First-principles data

Calculations on the (0001) surface plane of rhombohedral Li5Sn2 (space group R-3m) (13.2 Å film) with DFT-PBE yield an avg. NN distance r_NN of 2.807 Å, a slab thickness between the outermost nuclei of 12.47 Å and a shortest nearest-neighbor distance of 2.762 Å.

With DFT (LDA), we obtain for monoclinic YTaO4 (space group P2/c) a shortest nearest-neighbor distance of 1.855 Å.

With DFT-PBEsol, we obtain for N at the O position (N_{O}) in tetragonal RbTlO (space group P4/nmm) (1 in 8) a calculated widest band gap in the vicinity of the Fermi level of 0.427 eV and a calculated electronic gap between occupied and empty levels of 0.427 eV.

With SevenNet-0 (machine-learned potential), we obtain for monoclinic AlBAs2 (space group C2/m) a V/N of 17.9 Å³/atom.

Calculations on the (010) surface of InGaAl2Sb4 (space group Cm) (6.6 Å film) with MACE-MPA-0 (machine-learned potential) yield a surface energy σ of 0.44 J/m2.

Calculations on the (001) surface plane of rutile-type VF2 (6.6 Å film) with CHGNet 0.3.0 (machine-learned potential) yield a surface energy σ of 0.77 J/m2.

Calculations on layered alpha-LiAlO2 with PBE0@PBE yield a calculated bandgap of 9.02 eV.

Calculations on the (100) surface plane of monoclinic ReGe2 (space group C2/m) (8.0 Å film) with r2SCAN+D3(BJ) yield a work function Φ of 4.75 eV.